Computed values

When a V_Rh^{×} center (next to 10 Rh and 2 Ru) in Rh7Ru5 in #10 (24 atoms per supercell) is calculated with r2SCAN+rVV10, the electronic density of states near the Fermi level (within about 0.4 eV) is 1.079 states/eV per atom. We ran PBEsol+D3(BJ) on a V_Hg^{×} center (site 1 of 2) in HgCd2Te3 in #156 (pure-element reservoirs, 36-atom supercell) (remark: doubtful: it includes the strain energy of another functional's geometry) and found that its E_form is 2.17 eV. We ran DFT (PBEsol) on a Sn_Hf center in HfB2 (hafnium diboride) in #164 (sublattice concentration 1/18) and found that its electronic density of states near the Fermi level (within about 0.4 eV) is 0.116 states/eV per atom. When the (100) surface plane of Au2Pd5V in #139 (3.9 Å slab) is calculated with r2SCAN meta-GGA (remark: doubtful: it includes the strain energy of another functional's geometry), the specific surface energy is 1.52 J m-2. We ran r2SCAN meta-GGA on a Ta_Sc center in ZnAu2Sc in #225 (sublattice concentration 1/8) and found that its electronic density of states near the Fermi level (within about 0.4 eV) is 0.443 states/eV per atom. When the (10-10) surface plane of Zn3CuAu2Sc3 in #189 (18.2 Å slab) is calculated with r2SCAN meta-GGA, the workfunction is 3.65 eV. When a 2D sheet of TiZrSe2Te2 in #10 (number of layers: 1) is calculated with DFT-LDA, the computed band gap is 0.00 eV. When Bi2FeO6 in #136 is calculated with DFT-LDA, the electronic density of states near the Fermi level (within about 0.4 eV) is 0.406 states/eV per atom, the spin polarisation near the Fermi level is 3.83 % and the largest local spin magnetic moment μ_spin is 3.343 Bohr magnetons.